Calculated properties

Within DFT (LDA), RhSb3Se4S4 (C2/m, monoclinic) (remark: doubtful: it includes the strain energy of another functional's geometry) is found to have a mixing energy relative to RhSb3S8 and RhSb3Se8 in the R-3m structure of 0.531 meV atom⁻¹.
RhSb3Se6S2 (C2/m, monoclinic) was studied in HSE06+D3(BJ) (remark: doubtful: it includes the strain energy of another functional's geometry), where its mixing energy relative to RhSb3S8 and RhSb3Se8 in the R-3m structure equals 3.576 meV atom⁻¹.